Simulation summary

Calculations on a free-standing (011) film of 8 cation layers cut from non-polar orthorhombic (Pbcn) ZrO2 (indexed on a 5.0 × 5.6 × 5.2 Å cell, with 2 H2O taken up on each face per 38 Å² cell) with r2SCAN+rVV10 (remark: not checked against measurements) yield an energy of the parent bulk crystal relative to the bulk monoclinic (P21/c) phase of 142.5 meV per cation.
Calculations on a free-standing (110) slab of tetragonal (P42/nmc) Hf0.5Zr0.5O2 with 12 cation layers (bare slab with cations ordered in alternating Hf and Zr planes, Miller indices for a 3.6 × 3.6 × 5.2 Å cell) with PBEsol on r2SCAN+rVV10 geometries (remark: not checked against measurements) yield an energy of the parent bulk crystal relative to the bulk monoclinic (P21/c) phase of 106.6 meV per cation.
Calculations on a free-standing (001) film of 6 cation layers cut from tetragonal (P42/nmc) HfO2 (indexed on a 3.6 × 3.6 × 5.2 Å cell, with 1 × (O replaced by NH) on each face per 25 Å² cell) with PBEsol on r2SCAN+rVV10 geometries (remark: not checked against measurements) yield an energy of the parent bulk crystal relative to the bulk monoclinic (P21/c) phase of 134.8 meV per cation.